DFT (PBEsol) gives Ca substituting for Sr (CaSr) (site 1 of 2) in ordered Ba₀.₂₅Sr₀.₇₅TiO₃ (space group P4/mmm) (1 of 6 replaced) an energy of substitution of 0.4 eV.
r2SCAN+rVV10 gives the (001) surface of BaNiGe (space group Cmce) (15.4 Å film) a surface energy of 1.3 J m⁻².
r2SCAN+D3(BJ) predicts that Sb substituting for Te (SbTe) in ordered ZrS₀.₅Se₁.₂₅Te₀.₂₅ (space group P3m1) (1 of 4 replaced) has an average DOS within approximately ±0.4 eV of the Fermi level of 0.171 states/eV per atom.
DFT (r2SCAN) gives P substituting for Sb (PSb) in ordered AlAs₀.₂Sb₀.₈ (space group I4̄) (1 of 16 replaced) an energy of substitution of -0.6 eV.
DFT (PBEsol) gives a neutral C-on-Si antisite (site 2 of 2) in TiMoSi2C4 (space group P3m1) (32-atom cell, from the pure elements) an E_form of 4.0 eV.
WC predicts that Si substituting for Al (SiAl) (next to 2 As and 2 P) in Al₂GaP₂As (space group Imm2) (1 of 10 replaced) has a computed widest DOS gap near the Fermi level EF of 1.266 eV and a computed HOMO-LUMO energy gap ΔEHL of 0.000 eV.
PBE0 predicts that high-pressure clinoenstatite (MgSiO₃) has a computed widest DOS gap near the Fermi level EF of 7.365 eV and a computed HOMO-LUMO energy gap ΔEHL of 7.365 eV. Experiment gives MgSiO3 (enstatite, Pbca) a band gap of 8.8 eV (300 K, normal-incidence specular reflectance).
DFT (r2SCAN) predicts that a neutral Hf-on-Au antisite in HfPdAu2 (space group Pmmn) (32-atom cell) has an average outward breathing displacement of the defect's nearest neighbours of 0.004 Å and a maximum host-atom displacement of 0.176 Å.